Computed values

Within r2SCAN, LaAuSi in I-4m2 is found to have a magnetic moment per atom of 0.00 μB per atom.

CsCo2(PO4)2 in I-4 was studied in r2SCAN, where its calculated Eg equals 0.07 eV.

Li3CuSbO5 in P-1 was studied in PBEsol, where its calculated minimum direct band gap equals 0.65 eV.

Experiment gives MnAu2 (I4/mmm) a saturation moment per atom of 1.16 μB (in a saturating field, field-induced ferromagnetic state, above 20 kOe). MnAu2 in I4/mmm was studied in r2SCAN (remark: the magnetic order is undecided), where its magnetic moment per atom equals 1.40 μB per atom.

MgTiNi2Sb2 in R3m was studied in PBE, where its ρ equals 6.62 g/cm3, its signed distance to the hull of all other phases (positive above) equals -90 meV per atom and its E_coh per atom equals 4.15 eV per atom.

Within r2SCAN, Zr2BeB3 in P6/mmm is found to have a G-modulus of 202 GPa and a modulus of elasticity in tension of 457 GPa.

Within PBE, Ba2Be3O4Te in P6_3/mmc is found to have a cell volume per atom of 20.3 Å^3/atom.

Within r²SCAN+U, BaYCuFeO5 in P4mm is found to have an enthalpy of formation of -2.49 eV per atom.

SbAsTeS in P2_1/m was studied in r²SCAN+rVV10, where its calculated Eg equals 0.00 eV.

Measurements on MgS (Fm-3m) find a cohesive energy of 185 kcal/mol (298 K). Measurements on MgS (cubic, Fm-3m) find a density of 2.68 g/cm³ (theoretical density). Within r2SCAN, magnesium sulfide (MgS) in Pm-3m is found to have a ρ of 2.21 g/cm3, a signed distance to the hull of all other phases (positive above) of 864 meV per atom, an E_coh per atom of 3.15 eV per atom and a N(EF) of 0.54 per eV per atom.

V3BeN in Cmcm was studied in r2SCAN, where its cell volume per atom equals 10.4 Å^3/atom.

manganese aluminate spinel in Fd-3m (double counting: following, kelvin: 600) was studied in PBEsol+DMFT at 600 K with no U on the anions, paramagnetic, where its band gap of the paramagnetic state from DMFT equals 3.2 eV, its largest long-lived local moment along one axis in paramagnetic DMFT equals 4.8 Bohr magnetons and its largest instantaneous local magnetic moment along one axis from DMFT equals 4.79 Bohr magnetons.

MnWCl7 in C2/m was studied in r²SCAN+rVV10, where its transport spin polarization for the optimal current direction equals 0.0 %, its largest altermagnetic splitting between spin-up and spin-down bands equals 0.00 eV and its avg. altermagnetic splitting ΔE_avg equals 0.000 eV.

Cs2AgCoCl6 in Fm-3m was studied in r2SCAN, where its largest site-resolved magnetic moment equals 2.25 Bohr magnetons, its μ_0M_s equals 0.00 T, its absolute value of the spin polarization at EF equals 0.0 % and its energy gain of the FM state over the most stable alternative spin configuration equals -81.4 meV per magnetic atom.

CsFeSi2O6 in Fdd2 was studied in PBE, where its cell volume per atom equals 18.4 Å^3/atom.

Within PBE, Ga4SiSe2 in R3m is found to have an enthalpy of formation of -0.21 eV per atom.